Computed values

We ran HSE06 on O on the N site of a two-Si-coordinated N dangling bond near the interface of Si3N4 on the polar surfaces of GaN (N-face (000-1) GaN/a-Si3N4 interface 2, 2.5 Å into the Si3N4) (remark: one site in one model; its depth differs with its charge; not checked against measurements) and found that its passivation reaction energy (negative if exothermic) exchanging atoms with O2 molecules and N2 molecules (Fermi level at mid-gap of GaN) is -3.96 eV.